DFT results

According to PBEsol on HSE06 geometries, the tellurium-sulfur pair (Te$_{Si}$–S$_{Si}$) in Si (charge +1, spin 1/2, about Cs symmetry, nucleus: Si with 1 S at 2.31 Å and 3 Si at 2.33 to 2.35 Å, with the most spin, mean of 2 alike) (remark: probably depends on the cell's size; sensitive to the k-mesh) has a Voronoi atomic spin population ρ of 0.067 electrons.
At the DD-PBE0 on HSE06 geometries level, the gallium-chlorine pair (Ga$_{Zr}$–Cl$_{O}$) in monoclinic ZrO$_2$ in P2$_1$/c, No. 14 (charge -1, spin 1/2, on the O site with 3 Zr at a mean 2.09 Å, about C1 symmetry, nucleus: Zr with 6 O at 2.12 to 2.29 Å and 1 Cl at 2.51 Å, with the most spin) (remark: this charge is never the stable one) shows a Voronoi atomic spin population ρ of 0.352 electrons.
According to DD-PBE0 on HSE06 geometries, the sulfur-nitrogen pair (S$_{O}$–N$_{O}$) in alpha-quartz SiO$_2$ (charge 0, spin 1/2, about C1 symmetry, nucleus: Si with 3 O at 1.60 to 1.61 Å and 1 S at 2.09 Å, 4.33 Å from the atom with the most spin) has a Voronoi atomic spin population ρ of 0.011 electrons.
At the HSE06 level, a substitutional palladium impurity at the gallium site in GaP (gallium phosphide) (charge 0, spin 3/2, about Td symmetry, nucleus: Ga with 4 P at 2.36 Å, 7.7 Å from the atom with the most spin, mean of 12 alike) (remark: the ground state is unsure) shows a Voronoi atomic spin population ρ of 0.005 electrons, a PAW-sphere p spin population of the atom of 0.004 electrons and a N$_d$↑ − N$_d$↓ in the atom's PAW sphere of 0.001 electrons.
At the HSE06 level, interstitial Ir in β-Si3N4 in P63/m (charge +1, spin 1, about S6 symmetry, nucleus: Ir with 6 N at 2.46 Å and 6 Si at 2.81 Å, part of the defect and with the most spin) shows a Voronoi atomic spin population ρ of 1.568 electrons, a s-orbital spin population in the atom's PAW sphere of 0.009 electrons, a PAW-sphere p spin population of the atom of 0.007 electrons and a N$_d$↑ − N$_d$↓ in the atom's PAW sphere of 1.557 electrons.
According to r2SCAN on HSE06 geometries, Al on Hf's site next to W on Hf's site in monoclinic HfO2 in P21/c (charge -2, spin 3/2, about C1 symmetry, nucleus: Hf with 7 O at 2.02 to 2.27 Å, 3.36 Å from the atom with the most spin) has a Voronoi atomic spin population ρ of 0.014 electrons.
According to HSE06, interstitial Mo in wurtzite GaN in P63mc (charge +3, spin 3/2, about Cs symmetry, nucleus: Ga with 4 N at 1.91 to 2.02 Å, 2.81 Å from the atom with the most spin) has a Voronoi atomic spin population ρ of 0.007 electrons, a s-orbital spin population in the atom's PAW sphere of 0.001 electrons, a PAW-sphere p spin population of the atom of -0.006 electrons and a N$_d$↑ − N$_d$↓ in the atom's PAW sphere of 0.007 electrons.
At the PBEsol on HSE06 geometries level, a substitutional vanadium impurity at the titanium site in anatase TiO$_2$ in I4$_1$/amd, No. 141 (charge 0, spin 1/2, about Cs symmetry, nucleus: Ti with 6 O at 1.90 to 1.99 Å, 3.77 Å from the atom with the most spin, mean of 2 alike) shows a Voronoi atomic spin population ρ of 0.019 electrons.
At the HSE06 level, a substitutional manganese impurity at the hafnium site in HfSiO$_4$ in I4$_1$/amd, No. 141 (charge +2, spin 5/2, about Cs symmetry, nucleus: Mn with 6 O at 1.85 to 2.07 Å, part of the defect and with the most spin) shows a Voronoi atomic spin population ρ of 3.032 electrons, a s-orbital spin population in the atom's PAW sphere of 0.015 electrons, a PAW-sphere p spin population of the atom of 0.025 electrons and a N$_d$↑ − N$_d$↓ in the atom's PAW sphere of 2.990 electrons.
At the DD-PBE0 on HSE06 geometries level, a substitutional zinc impurity at the silicon site in zinc blende Si$_{0.5}$Ge$_{0.5}$ in F-43m, No. 216 (an ordered alloy, charge -1, spin 1/2, about Cs symmetry, nucleus: Ge with 4 Si at 2.40 to 2.41 Å, 3.89 Å from the atom with the most spin, mean of 2 alike) (remark: probably depends on the cell's size) shows a Voronoi atomic spin population ρ of 0.027 electrons.
According to r2SCAN on HSE06 geometries, a substitutional technetium impurity at the aluminum site in sapphire (Al$_2$O$_3$) (charge -1, spin 1/2, about C3 symmetry, nucleus: Tc with 6 O at 2.07 to 2.10 Å, part of the defect and with the most spin) has a Voronoi atomic spin population ρ of 0.816 electrons.
According to HSE06, Al on Hf's site next to W on Hf's site in HfZrO4 in Pc (polar orthorhombic phase, Hf and Zr in alternate (001) planes, charge 0, spin 1/2, about C1 symmetry, nucleus: W with 7 O at 1.89 to 2.29 Å, part of the defect and with the most spin) has a Voronoi atomic spin population ρ of 0.755 electrons, a s-orbital spin population in the atom's PAW sphere of 0.041 electrons, a PAW-sphere p spin population of the atom of 0.003 electrons and a N$_d$↑ − N$_d$↓ in the atom's PAW sphere of 0.737 electrons.